ZrIr2Pt (No. 123) by OFR2 -> atomic volume 15.5 Å^3/atom
NiIr2Cu3 (No. 47) by LDA -> atomic volume 11.9 Å^3/atom
Sn2HgZnS4 (Cm) by r2SCAN -> atomic volume 24.6 Å^3/atom
Ti2NiZn5 (No. 139) by HSE06 -> atomic volume 14.2 Å^3/atom